Computed values

[DFT-r2SCAN] Nb2Co2AlBi intermetallic (I-42d), at 300 K: median heat-carrier MFP = 86 nm, median heat-carrier speed = 2.8 km/s, median relaxation time of heat-carrying phonons = 25 ps